With LDA, we obtain for SbAsP₂ (P1) (shear strain of +6.75% between the [010] and [100] directions) a lowest zone-centre optic mode frequency (negative when imaginary) of 86.52 cm^-1.
Calculations on ordered In₀.₅Sc₀.₅N (P3m1) with BLYP yield a lowest zone-centre optic mode frequency (negative when imaginary) of 120.9 cm^-1.